{"compound": "Ti3Mo13", "space_group": "Amm2", "method": "r2SCAN+rVV10", "crystallographic density Dx [g/cc]": 9.31, "E_hull (compound itself excluded from the hull) [meV atom⁻¹]": 29, "cohesive energy Ec [eV per atom]": 5.90, "Fermi-level density of states [per eV per atom]": 0.53}
{"compound": "orthorhombic BaCdS2", "space_group": "Pnma, No. 62", "method": "r2SCAN+rVV10", "crystallographic density Dx [g/cc]": 4.95, "E_hull (compound itself excluded from the hull) [meV atom⁻¹]": 13, "cohesive energy Ec [eV per atom]": 4.05}
{"compound": "orthorhombic BaLuCuS3", "space_group": "Cmcm, No. 63", "method": "r²SCAN", "crystallographic density Dx [g/cc]": 5.81, "E_hull (compound itself excluded from the hull) [meV atom⁻¹]": -60, "cohesive energy Ec [eV per atom]": 5.13}
{"compound": "cubic Cd3ZnS4", "space_group": "P-43m, No. 215", "method": "r²SCAN", "crystallographic density Dx [g/cc]": 4.63, "E_hull (compound itself excluded from the hull) [meV atom⁻¹]": 13, "cohesive energy Ec [eV per atom]": 2.90}
{"compound": "monoclinic FeNbTe3", "space_group": "P21/m, No. 11", "system": "no spin", "method": "r²SCAN", "crystallographic density Dx [g/cc]": 6.62, "cohesive energy Ec [eV per atom]": 3.77, "Fermi-level density of states [per eV per atom]": 0.482}
{"compound": "monoclinic RhSnTe", "space_group": "P21/c, No. 14", "method": "r2SCAN+rVV10", "crystallographic density Dx [g/cc]": 8.66, "E_hull (compound itself excluded from the hull) [meV atom⁻¹]": -25, "cohesive energy Ec [eV per atom]": 4.48}
{"compound": "Ba2AsBr", "space_group": "R-3m", "method": "r²SCAN", "crystallographic density Dx [g/cc]": 4.57, "E_hull (compound itself excluded from the hull) [meV atom⁻¹]": -59, "cohesive energy Ec [eV per atom]": 3.96}
{"compound": "orthorhombic Tb2TeS2", "space_group": "Immm, No. 71", "method": "HSE06", "crystallographic density Dx [g/cc]": 5.52, "E_hull (compound itself excluded from the hull) [meV atom⁻¹]": 1}
{"compound": "orthorhombic potassium monophosphide", "space_group": "P212121, No. 19", "method": "r2SCAN+rVV10", "crystallographic density Dx [g/cc]": 2.14, "E_hull (compound itself excluded from the hull) [meV atom⁻¹]": -10, "cohesive energy Ec [eV per atom]": 2.81}
{"compound": "Cs2Sb3Te6", "space_group": "C2/m", "method": "r2SCAN+rVV10", "crystallographic density Dx [g/cc]": 5.62, "E_hull (compound itself excluded from the hull) [meV atom⁻¹]": 70, "cohesive energy Ec [eV per atom]": 2.70, "Fermi-level density of states [per eV per atom]": 0.42}
{"compound": "pseudobrookite Ga2TiO5", "method": "r2SCAN+rVV10", "crystallographic density Dx [g/cc]": 5.04, "E_hull (compound itself excluded from the hull) [meV atom⁻¹]": 48, "cohesive energy Ec [eV per atom]": 5.71}
{"compound": "zinc-blende magnesium telluride", "experiment": "MgTe (phase not stated): cohesive energy = 132 kcal/mol (four-coordinate structure); MgTe (wurtzite, P63mc): density = 3.85 g/cm³", "method": "r2SCAN+rVV10", "crystallographic density Dx [g/cc]": 3.77, "E_hull (compound itself excluded from the hull) [meV atom⁻¹]": -494, "cohesive energy Ec [eV per atom]": 3.18}
{"compound": "monoclinic HfSnO4", "space_group": "P2/c, No. 13", "method": "r2SCAN+rVV10", "crystallographic density Dx [g/cc]": 8.34, "E_hull (compound itself excluded from the hull) [meV atom⁻¹]": 33, "cohesive energy Ec [eV per atom]": 6.47}
{"compound": "tetragonal MgCdZn2Te4", "space_group": "I-42m, No. 121", "method": "r2SCAN+rVV10", "crystallographic density Dx [g/cc]": 5.22, "E_hull (compound itself excluded from the hull) [meV atom⁻¹]": 17, "cohesive energy Ec [eV per atom]": 2.70}
{"compound": "tetragonal CuGa3As2Se2", "space_group": "P-4m2, No. 115", "method": "r²SCAN", "crystallographic density Dx [g/cc]": 5.40, "E_hull (compound itself excluded from the hull) [meV atom⁻¹]": 9, "cohesive energy Ec [eV per atom]": 3.41}
{"compound": "D024 TiPd3", "space_group": "P63/mmc", "method": "r²SCAN", "crystallographic density Dx [g/cc]": 10.33, "E_hull (compound itself excluded from the hull) [meV atom⁻¹]": -83, "cohesive energy Ec [eV per atom]": 4.90, "Fermi-level density of states [per eV per atom]": 0.31}
{"compound": "θ-tantalum nitride", "space_group": "P-6m2, No. 187", "experiment": "TaN (hexagonal, P-62m): cohesive energy = 7.8 eV per atom (atomization enthalpy at 298 K, thermochemical cycle); TaN (phase not stated): density = 13.7 g/cm³ (bulk)", "method": "r²SCAN", "crystallographic density Dx [g/cc]": 15.03, "E_hull (compound itself excluded from the hull) [meV atom⁻¹]": 20, "cohesive energy Ec [eV per atom]": 7.67, "Fermi-level density of states [per eV per atom]": 0.03}
{"compound": "tetragonal LaMg4Ag2", "space_group": "I4/mmm, No. 139", "method": "r²SCAN", "crystallographic density Dx [g/cc]": 4.84, "E_hull (compound itself excluded from the hull) [meV atom⁻¹]": 115, "cohesive energy Ec [eV per atom]": 2.46, "Fermi-level density of states [per eV per atom]": 0.39}
{"compound": "orthorhombic MgNi5B2", "space_group": "Immm, No. 71", "method": "r²SCAN", "crystallographic density Dx [g/cc]": 6.80, "E_hull (compound itself excluded from the hull) [meV atom⁻¹]": 86, "cohesive energy Ec [eV per atom]": 4.91, "Fermi-level density of states [per eV per atom]": 0.43}
{"compound": "MoSi2-type Hf2Cu", "method": "r²SCAN", "crystallographic density Dx [g/cc]": 12.56, "cohesive energy Ec [eV per atom]": 5.69, "Fermi-level density of states [per eV per atom]": 0.473}
{"compound": "orthorhombic Y2Al3", "space_group": "Fdd2, No. 43", "method": "r²SCAN", "crystallographic density Dx [g/cc]": 3.81, "E_hull (compound itself excluded from the hull) [meV atom⁻¹]": 44, "cohesive energy Ec [eV per atom]": 4.30, "Fermi-level density of states [per eV per atom]": 0.72}
{"compound": "rhombohedral Y2Co17", "space_group": "R-3m, No. 166", "experiment": "Y2Co17 (phase not stated): density = 8.03 g/cm³", "method": "r²SCAN", "crystallographic density Dx [g/cc]": 8.21, "E_hull (compound itself excluded from the hull) [meV atom⁻¹]": 0, "cohesive energy Ec [eV per atom]": 4.73, "Fermi-level density of states [per eV per atom]": 0.89}
{"compound": "rhombohedral La7PBr12", "space_group": "R-3, No. 148", "method": "r2SCAN+rVV10", "crystallographic density Dx [g/cc]": 4.75, "E_hull (compound itself excluded from the hull) [meV atom⁻¹]": 26, "cohesive energy Ec [eV per atom]": 4.61}
{"compound": "InNb3O9", "space_group": "P21", "method": "r²SCAN", "crystallographic density Dx [g/cc]": 5.66, "E_hull (compound itself excluded from the hull) [meV atom⁻¹]": 58, "cohesive energy Ec [eV per atom]": 6.29}
{"compound": "wurtzite cadmium sulfide", "space_group": "P63mc, No. 186", "experiment": "density = 4.8 g/cm³ (hexagonal), cohesive energy = 128 kcal/mol", "method": "r²SCAN", "crystallographic density Dx [g/cc]": 4.72, "E_hull (compound itself excluded from the hull) [meV atom⁻¹]": -416, "cohesive energy Ec [eV per atom]": 2.82}
{"compound": "rhombohedral Na3Sn2", "space_group": "R-3m, No. 166", "method": "r²SCAN", "crystallographic density Dx [g/cc]": 3.54, "E_hull (compound itself excluded from the hull) [meV atom⁻¹]": 34, "cohesive energy Ec [eV per atom]": 2.17, "Fermi-level density of states [per eV per atom]": 0.33}
{"compound": "triclinic MnV(P2O7)2", "space_group": "P1, No. 1", "method": "r2SCAN+U", "crystallographic density Dx [g/cc]": 2.97, "E_hull (compound itself excluded from the hull) [meV atom⁻¹]": 28}
{"compound": "orthorhombic cobalt(III) oxide", "space_group": "Pbcn, No. 60", "experiment": "Co2O3 (hexagonal): density = 5.18 g/cm³", "method": "r²SCAN", "crystallographic density Dx [g/cc]": 6.76, "E_hull (compound itself excluded from the hull) [meV atom⁻¹]": 43, "cohesive energy Ec [eV per atom]": 4.88}
{"compound": "cubic Sr3V5O12", "space_group": "Ia-3d, No. 230", "method": "r2SCAN+U", "crystallographic density Dx [g/cc]": 4.57, "E_hull (compound itself excluded from the hull) [meV atom⁻¹]": 32}
{"compound": "Mo3Pt2N", "space_group": "P4132", "method": "r²SCAN", "crystallographic density Dx [g/cc]": 14.29, "E_hull (compound itself excluded from the hull) [meV atom⁻¹]": 3, "cohesive energy Ec [eV per atom]": 5.92, "Fermi-level density of states [per eV per atom]": 0.22}
{"compound": "orthorhombic Tb3GaO6", "space_group": "Cmc21, No. 36", "method": "r²SCAN", "crystallographic density Dx [g/cc]": 7.95, "E_hull (compound itself excluded from the hull) [meV atom⁻¹]": -6}
{"compound": "cubic Li13Ag3", "space_group": "Pm-3m, No. 221", "method": "r²SCAN", "crystallographic density Dx [g/cc]": 2.45, "E_hull (compound itself excluded from the hull) [meV atom⁻¹]": 7, "cohesive energy Ec [eV per atom]": 1.90, "Fermi-level density of states [per eV per atom]": 0.36}